DFT results

| Formula | System | Functional | Remark | Oxygen-17 quadrupolar coupling C_Q [MHz] |
|---|---|---|---|---|
| amorphous 1:1:4 indium-gallium-zinc oxide | O atom (bonded to 1 Ga and 2 Zn; to 1 Ga and 3 Zn without the defect; 3.36 Å from the defect) at an O vacancy holding one H (charge -1; as H on metal; the missing O was bonded to 1 In and 3 Zn; nearest metals Zn at 1.7 Å, Zn at 1.9 Å, Zn at 2.0 Å, In at 2.4 Å and Zn at 3.6 Å) | HSE06 on r²SCAN geometries | such values missed their lab check; a learned potential made the glass; it may ionize in a larger cell; metals trap two of the electrons, and in HSE06 such forms are almost never as stable as charge +1; includes a lasting rearrangement of the glass | 4.79 |